{"formula": "bare Ir(111)", "case": "ordered monolayer of the thiol C8H18S (R-SH → RS* + ½ H2, R = octyl), 3.93 molecules per nm², 1 per cell", "xc": "rev-vdW-DF2", "number of gauche defects in the tails [per cell]": 0, "avg. no. of bonds to substrate [per molecule]": 3, "average S(molecule)–Ir(surface) bond distance [Å]": 2.56}
{"formula": "β-SiC", "case": "In atom occupying a C lattice site, charge state +2, 3 unpaired electrons, free-carrier scattering neglected, defect concentration 1 × 10²⁰ cm⁻³", "xc": "r2SCAN + T-matrix and Boltzmann transport", "remark": "this method missed its lab check on dopants that give free carriers; the defect's scattering is probably a little low; leaves out scattering by the defect's spin or reorientation; may not be converged in the phonon mesh", "κL at 200 K [W m⁻¹ K⁻¹]": 225, "κL at 400 K [W m⁻¹ K⁻¹]": 152, "κL at 600 K [W m⁻¹ K⁻¹]": 115}
{"formula": "ZrF₄ + AlCl₃ → ZrClF₃ + AlCl₂F (gas-phase ligand exchange)", "xc": "collision theory for hard spheres 5 Å across", "remark": "not checked against measurements; no saddle was found, and the real rate may be far lower; the pair may be trapped as a complex", "log10 of an upper limit on the rate constant (cm³ molecule⁻¹ s⁻¹) at 100 °C in the high-pressure limit": -9.6, "log10 of an upper limit on the rate constant (cm³ molecule⁻¹ s⁻¹) at 200 °C in the high-pressure limit": -9.6, "log10 of an upper limit on the rate constant (cm³ molecule⁻¹ s⁻¹) at 300 °C in the high-pressure limit": -9.5, "log10 of an upper limit on the rate constant (cm³ molecule⁻¹ s⁻¹) at 400 °C in the high-pressure limit": -9.5}
{"formula": "isolated slab with 6 metal-atom layers built from bulk ferroelectric Pca21 HfO₂ in the (100) orientation", "case": "polar along c, each face carrying 1 H₂O per 25 Å² surface cell", "xc": "HSE06 on r2SCAN+rVV10 geometries", "remark": "this method missed its lab check; sensitive to the arrangement of H; the k-mesh can miss a band edge", "depth of the bulk valence band maximum below the average of the two surface vacuum levels [eV]": 7.98}
{"formula": "formation of Ti(CH₃)Cl₂* and CH₃CH(CH₂)CH₃* from Ti(CH₃CH(CH₂)CH₃)(CH₃)Cl₂* on the Al-terminated (110) facet of γ-phase TiAl", "xc": "harmonic transition-state theory on rev-vdW-DF2", "remark": "this method missed its lab check on barriers; the saddle has no imaginary mode on a rigid slab", "log10(k1/s⁻¹), forward step, T = 200 °C": 7.2, "log10(k1/s⁻¹), forward step, T = 300 °C": 8.4, "log10(k1/s⁻¹), forward step, T = 400 °C": 9.1, "300 °C reverse rate constant per site at unit coverages, log10(k/s⁻¹)": 9.3}
{"formula": "wurtzite-structure GaN containing 6.25 at.% magnesium and 2.08 at.% tungsten relative to total cations", "case": "unstressed single-domain crystal, disorder represented by a single Ga₄₄Mg₃WN₄₈ quasirandom cell", "xc": "HSE06", "remark": "not checked against measurements", "elastic stiffness constant C11 [GPa]": 345, "elastic stiffness constant C12 [GPa]": 130, "elastic stiffness constant C13 [GPa]": 96, "elastic stiffness constant C33 [GPa]": 361, "elastic stiffness constant C44 [GPa]": 94}
{"formula": "N on O's site in amorphous In-Ga-Zn oxide (In:Ga:Zn = 3:1:1)", "case": "at an O site originally bonded to Zn at 1.96 Å, Zn at 2.06 Å, In at 2.08 Å, Zn at 2.14 Å", "xc": "HSE06 (relaxed in HSE06)", "remark": "a learned potential made the glass; not checked against measurements, and a related check on crystals missed; one site in one model", "energy of the oxygen vacancy filling reaction with half a molecule of N₂ (defect charge 0 unfilled and -1 filled, Fermi level at the conduction band minimum, negative if favoured) [eV]": 1.25, "energy of the oxygen vacancy filling reaction with half a molecule of N₂ (defect charge +2 unfilled and -1 filled, Fermi level at the conduction band minimum, negative if favoured) [eV]": 1.27}
{"formula": "amorphous Si₃N₄, surface groups: 4.3 NH₂/nm² + 4.3 NH/nm²", "case": "reaction Ru(PhEt)(Et-chd) → Ru(PhEt)* + Et-chd (Ru(PhEt)(Et-chd) = (1-ethyl-1,4-cyclohexadiene)(ethylbenzene)ruthenium) at a full inhibitor layer of acetylacetone (enol) (bound by Hacac + NH2* → C5H7O2* + NH3; 3.4 per nm²), less one molecule per cell,, 1.16 nm² slab cell, gas phase at 10 Pa", "xc": "transition-state theory on rev-vdW-DF2//r2SCAN+rVV10", "remark": "not checked against measurements; from a constrained structure, not a true saddle; its edge-sharing tetrahedra may be unusually reactive; one patch of a glass that a learned potential made; the slab has a lower form; with estimated vibrations", "log10 of net reaction events per site per second at 150 °C, disregarding competing reactions": -22.3, "log10 of net reaction events per site per second at 250 °C, disregarding competing reactions": -17.0, "log10 of net reaction events per site per second at 350 °C, disregarding competing reactions": -13.5}